Calculated properties

## ZnC4H4Se2S2 (C2, No. 5)
HSE06 results
remark: doubtful: it includes the strain energy of another functional's geometry
E_mix (ref. ZnC4H4S4 and ZnC4H4Se4, both C2): 2.562 meV per atom

## ZnC4H4SeS3 (P1, No. 1)
HSE06 results
remark: doubtful: it includes the strain energy of another functional's geometry
E_mix (ref. ZnC4H4S4 and ZnC4H4Se4, both C2): 1.337 meV per atom